| formula | space group | system | functional | remark | result |
|---|---|---|---|---|---|
| Na3InCl6 | R3 | - | hybrid DFT (HSE06) | - | length of lattice vector a 6.908 angstrom; cell length c 18.47 angstrom |
| Pt4Ag | R-3m | (10-11) face, 4.8-Å-thick slab | vdW-DF-C09 | - | vacuum work function 5.8 eV |
| ordered ZnS0.6Te0.4 | Cm | neutral Te antisite on the Zn site (Te_Zn) (site 2 of 5), 30-atom supercell | HISS | - | calculated largest gap near EF 1.666 eV; calculated electronic gap between occupied and empty levels 1.666 eV |
| ordered Cs0.8K0.2Au | P4/mmm | (110) face, 11.7-Å-thick slab | WC | - | electron affinity (EA) 1.8 eV |
| Mg2NiAg | Fm-3m | neutral Mg vacancy (V_Mg), 32-atom supercell | DFT (r2SCAN) | - | density of states within about 0.4 eV of the Fermi energy 0.437 states/eV per atom |
| Pd2Cu3 | C2/m | neutral O in an interstitial position (O_i), Cu-rich case, periodic cell with 30 atoms | hybrid DFT (HSE06) | doubtful: it includes the strain energy of another functional's geometry | formation enthalpy 1.0 eV |
| GaCl | C2/m | neutral Ga interstitial, 32-atom cell | optB88-vdW | - | calculated electronic gap between occupied and empty levels 0.000 eV |
| ordered CdSe0.75Te0.25 | R3m | - | DFT (r2SCAN) | - | cell volume per atom 30 A^3/atom |